{"formula": "TiCoGe", "sg": "P-62m", "xc": "DFT (r2SCAN)", "density [g/cm³]": 7.27, "energy above competing phases [meV/atom]": -16, "cohesive energy [eV/atom]": 5.00, "states at Fermi level [per eV per atom]": 0.29}
{"formula": "TlScO2", "sg": "Pmmn", "xc": "r²SCAN+rVV10", "density [g/cm³]": 7.22, "energy above competing phases [meV/atom]": 39, "cohesive energy [eV/atom]": 5.73}
{"formula": "LiMgCl3", "sg": "R-3", "xc": "r²SCAN+rVV10", "density [g/cm³]": 2.32, "cohesive energy [eV/atom]": 3.65}
{"formula": "titanium silicon carbide MAX phase", "xc": "DFT (r2SCAN)", "density [g/cm³]": 4.51, "energy above competing phases [meV/atom]": -9, "cohesive energy [eV/atom]": 6.59, "states at Fermi level [per eV per atom]": 0.36, "measured": "density = 4.51 g/cm³ (ceramic, bulk density, near fully dense, minor TiC and TiSi2, immersion)"}
{"formula": "NaHf2Pd2", "sg": "I4/mmm", "case": "no spin", "xc": "DFT (r2SCAN)", "density [g/cm³]": 9.83, "cohesive energy [eV/atom]": 4.83, "states at Fermi level [per eV per atom]": 0.47}
{"formula": "CaTm2S4", "sg": "Imma", "xc": "DFT (r2SCAN)", "density [g/cm³]": 4.93, "energy above competing phases [meV/atom]": 28, "measured": "CaTm2S4 (orthorhombic, Pnma): density = 5.25 g/cm³"}
{"formula": "NbRhSn", "sg": "P63/mmc", "case": "no spin", "xc": "DFT (r2SCAN)", "density [g/cm³]": 10.10, "cohesive energy [eV/atom]": 5.44, "states at Fermi level [per eV per atom]": 0.635, "measured": "NbRhSn (AgAsMg type, F-43m): density = 9.06 g/cm³ (powder, X-ray density)"}
{"formula": "AlGeS", "sg": "R-3m", "xc": "r²SCAN+D4", "density [g/cm³]": 3.28}